Computed values

1. Pr3Ta3N8 (P21/c): r²SCAN density ρ 9.19 g/cm³, energy above the lowest-energy combination of other phases -38 meV atom⁻¹
2. HgBe3Te4 (P63mc): r²SCAN magnetization M 0.00 μB per atom
3. PtSbTe (P213): r²SCAN density ρ 10.26 g/cm³, energy above the lowest-energy combination of other phases 51 meV atom⁻¹, cohesion energy 3.93 eV per atom, D(EF) 0.43 per eV per atom
4. LiNi4Co4Ga3O16 (P-4m2), (001) facet: r²SCAN OH adsorption energy using the regularized-restored SCAN (r²SCAN) functional 0.42 eV
5. ZrTe2O8 (C2/c), interstitial K: r²SCAN, against HSE06's band edges donor ionization energy ΔED from the conduction band edge 1.08 eV, deepest defect transition level, from the nearer of the VBM and CBM 1.08 eV
6. chalcopyrite CuAlTe2, (110) facet: r²SCAN+rVV10 γ_surf 0.52 J/m^2
7. BeSi4O9 (Ccc2): derived from a search for surface states (r²SCAN) semi-local surface gap normalised to the bulk value, Eg,surf/Eg,bulk 99 %
8. FeAl2Te (P4/nmm): r²SCAN ΔEf -0.22 eV per atom
9. SrY3Si8CN13 (P3): r²SCAN0 theoretical smallest direct band-gap energy Eg,dir 5.22 eV, theoretical band gap in the presence of spin-orbit coupling 5.22 eV, density ρ 4.27 g/cm³, energy above the lowest-energy combination of other phases 22 meV atom⁻¹
10. Cu2MoO4 (R-3): r²SCAN+U volume 14.3 A^3/atom
11. Pd15PtGe5Te6 (Cm), (001) surface: r²SCAN γ_surf 0.38 J/m^2
12. ThMo6Te8 (R-3): r²SCAN magnetization M 0.00 μB per atom
13. BiTeOF7 (P-1): HSEsol theoretical smallest direct band-gap energy Eg,dir 5.51 eV, theoretical band gap in the presence of spin-orbit coupling 5.32 eV, density ρ 4.66 g/cm³, energy above the lowest-energy combination of other phases 32 meV atom⁻¹
14. Sc6Nb3C8 (P-1): r²SCAN largest atomic magnetic moment 0.04 Bohr magnetons, μ0M 0.05 T, abs(P(EF)) 45 %
15. K4Bi2Si2O7(CO3)2 (R-3m): HSE06 theoretical smallest direct band-gap energy Eg,dir 5.23 eV
16. Sr2RuO4 (Pbam), face: (2 0 1): a search for surface states (r²SCAN) theoretical energy range of the band gap covered by surface states 0.04 eV, theoretical in-gap extent of occupied surface states above the bulk VBM 0.01 eV, theoretical in-gap extent of unoccupied surface states below the bulk CBM 0.03 eV